Dion–Jacobson potassium calcium niobate (P2_1/m, no. 11) by DFT-HSE06 -> magnetic moment 0.00 μ_B/atom
YMnSi (Pnma, no. 62) by DFT-r2SCAN -> magnetic moment 0.00 μ_B/atom
PdTe5 (P-3m1, no. 164) by DFT-r2SCAN -> magnetic moment 0.00 μ_B/atom
NaSr3RuO6 (R-3c) by DFT-r2SCAN -> magnetic moment 0.00 μ_B/atom
RbAs (P2_12_12_1, no. 19) by DFT-HSE06 -> magnetic moment 0.00 μ_B/atom
Ag2ZnSiTe2S2 (C2, no. 5) by DFT-HSE06 -> magnetic moment 0.00 μ_B/atom
BaTe2O6 (Cmcm, no. 63) by DFT-r2SCAN -> magnetic moment 0.00 μ_B/atom
Li4Ni(PO4)2 (P2_1/c, no. 14) by r2SCAN+U (remark: the magnetic order is undecided) -> magnetic moment 0.00 μ_B/atom
BaPtZn2 (Cmcm, no. 63) by DFT-r2SCAN -> magnetic moment 0.00 μ_B/atom
indium titanate (In2TiO5) (Pnma, no. 62) by DFT-HSE06 -> magnetic moment 0.00 μ_B/atom
ZrTiW4 (F-43m, no. 216) by DFT-r2SCAN -> magnetic moment 0.00 μ_B/atom
Cu2ZnGeTe2S2 (Pmn2_1, no. 31) by r2SCAN+rVV10 -> magnetic moment 0.00 μ_B/atom